{"compound": "orthorhombic ordered Mg₀.₂₅Cd₀.₇₅S₀.₇₅Se₀.₂₅", "space_group": "Fmmm", "method": "SCAN+rVV10", "average electron effective mass [m₀]": 0.21}
{"compound": "TlC4O2F2", "space_group": "P-1", "method": "r2SCAN meta-GGA", "average electron effective mass [m₀]": 1.11}
{"compound": "tetragonal IrCoNb₂Si₂", "space_group": "P-4m2", "method": "HLE17", "remark": "doubtful", "average electron effective mass [m₀]": 0.18}
{"compound": "Bi3SbV4O16", "space_group": "P2", "method": "GGA-PBEsol", "average electron effective mass [m₀]": 1.39}
{"compound": "Mg2PbCl6", "space_group": "P-31m", "system": "+3% biaxial strain in the (0001) plane, other dimensions held", "method": "HSE06 hybrid DFT", "remark": "doubtful", "average electron effective mass [m₀]": 0.88}
{"compound": "tetragonal HgCuNaSiS₄", "space_group": "I-4", "method": "r2SCAN meta-GGA", "average electron effective mass [m₀]": 0.22}
{"compound": "ullmannite-type BiIrSe", "system": "uniaxial [111] strain of +0.8%", "method": "MS1", "average electron effective mass [m₀]": 0.34}
{"compound": "trigonal GaLaN₂", "space_group": "P3₁21", "method": "GGA-PBEsol", "average electron effective mass [m₀]": 0.92}
{"compound": "monoclinic CH₃I", "space_group": "P2₁/c", "method": "PBEsol+D3(BJ)", "average electron effective mass [m₀]": 1.56}
{"compound": "rhombohedral CdLaPS", "space_group": "R-3m", "method": "GGA-PBEsol", "average electron effective mass [m₀]": 0.18}
{"compound": "monoclinic Si₄H₈N₂S₂", "space_group": "C2/c", "method": "DFT-LDA", "average electron effective mass [m₀]": 1.10}
{"compound": "Cs4RhO4", "space_group": "C2/m", "method": "DFT-LDA", "remark": "doubtful: the gap is so narrow that the bands may be inverted", "average electron effective mass [m₀]": 2.97}
{"compound": "tetragonal TiSiC₂", "space_group": "P-4m2", "method": "vdW-DF2", "average electron effective mass [m₀]": 0.54}
{"compound": "1T-platinum disulphide", "system": "(10-10) plane strained biaxially by +1%", "method": "r²SCAN+D3(BJ)", "remark": "doubtful", "average electron effective mass [m₀]": 0.31}
{"compound": "YAlCO", "space_group": "P63mc", "method": "revTPSS", "average electron effective mass [m₀]": 0.46}
{"compound": "rhombohedral ordered Cd₀.₆Mg₀.₄Se₀.₈Te₀.₂", "space_group": "R3m", "method": "r²SCAN+rVV10", "average electron effective mass [m₀]": 0.15}
{"compound": "triclinic copper(II) metavanadate (CuV₂O₆)", "space_group": "P-1", "method": "HSE06 hybrid DFT", "remark": "doubtful", "average electron effective mass [m₀]": 2.34}
{"compound": "monoclinic Ta₂BaS₆", "space_group": "C2/m", "system": "(100) plane strained biaxially by -1%", "method": "GGA-PBEsol", "remark": "doubtful", "average electron effective mass [m₀]": 0.87}
{"compound": "ThZrTiO6", "space_group": "Cm", "system": "-1.6% uniaxial strain along [100]", "method": "GGA-PBEsol", "remark": "doubtful", "average electron effective mass [m₀]": 2.75}
{"compound": "monoclinic ordered KAlSe₁.₅S₀.₅", "space_group": "Pm", "method": "mBEEF", "average electron effective mass [m₀]": 0.36}
{"compound": "C10H6S2", "space_group": "P-1", "system": "at 1.5 GPa", "method": "DFT-LDA", "average electron effective mass [m₀]": 1.34}
{"compound": "cubic CoBaAgH₆", "space_group": "F-43m", "method": "r2SCAN meta-GGA", "average electron effective mass [m₀]": 1.11}
{"compound": "Al4SiC4", "space_group": "P63mc", "system": "-3% biaxial strain in the (0001) plane", "method": "r²SCAN-L", "average electron effective mass [m₀]": 0.35}
{"compound": "KInBr3", "space_group": "R3", "system": "on the lattice of KInCl3", "method": "HSE06 hybrid DFT", "average electron effective mass [m₀]": 0.41}